Calculated properties

When thermal Rh ALD on Rh(111) (Rh(hfac)(CO)2/purge/CH3OH/purge) (doses: 10 Pa for 2 s then 100 Pa for 10 s, with 5 s purges, hfac: hexafluoroacetylacetonate) is calculated with a mean-field microkinetic model on optB88-vdW//rev-vdW-DF2 (worse than guessing on published processes) (remark: this model missed its lab check; the model has no sink for the precursor's carbon, so any that stays limits growth; no growth of Rh, with solid RhF3 favoured; that may be false, as this functional puts deposition too far uphill), the net GPC (Rh, 200 °C) is 0.00 atoms/nm².